montroydite (HgO) (space group Pnma), As replacing Hg, 1-in-16 replacement
functional: rVV10
substitution energy: -0.8 eV

SrCaBi6 (space group P4/mmm), Ba substituting for Sr, 1 in 4
functional: DFT-PBEsol
substitution energy: -0.2 eV

AgCd2AlS4 (space group I-42m), Ge substituting for Al, 1 in 4
functional: r2SCAN+D3(BJ)-ATM
substitution energy: 3.4 eV

Cu₂HgSnSeTe₃ (space group Cm), Br replacing Se, 1-in-4 replacement
functional: DFT-HSE06
remark: doubtful: it includes the strain energy of another functional's geometry
substitution energy: 0.5 eV

Hf₆MnSn₂ (space group P6̄2m), Bi replacing Sn, 1-in-6 replacement
functional: r2SCAN+rVV10
remark: doubtful
substitution energy: 0.6 eV

LiCuGa₂Se₄ (space group I4̄2m), Si replacing Ga, 1-in-10 replacement
functional: DFT-r2SCAN
substitution energy: 2.0 eV

Ca2CdBi2 (space group Cmc21), Hg substituting for Cd, 1 in 6
functional: r2SCAN+SOC
remark: doubtful: it includes the strain energy of another functional's geometry
substitution energy: 0.2 eV

BeZnI₄ (space group C2), Se replacing I, 1-in-24 replacement
functional: SevenNet-0+D3(BJ) (machine-learned potential)
substitution energy: 1.3 eV